First-principles data

2H-WS2, Cl substituting for S adjacent to interstitial H, 2H phase, experimental lattice parameters, -1 charge state, Cs symmetry by hybrid DFT (HSE06) => mean H–W distance (defect H to 2 W neighbours) 1.813 Å